| Crystal | Symmetry | Method | Remark | Undoped Seebeck coefficient (600 K) [μV/K] | Undoped Seebeck coefficient (900 K) [μV/K] |
|---|---|---|---|---|---|
| As8Te9 | R-3m | r2SCAN + SOC | The undoped crystal's own electrons and holes change the coefficient by 10 μV/K or more up to 10¹⁹ per cm³ at 300 K, up to 10²⁰ at 600 K and up to 10²⁰ at 900 K, and the second set's often at heavier doping and lower temperature too. Those values, of which some even have their sign reversed, hang on the overlap, and on giving electrons and holes the same relaxation time. r2SCAN can close a real gap. HSE06 gives these bands no gap | -19 | -35 |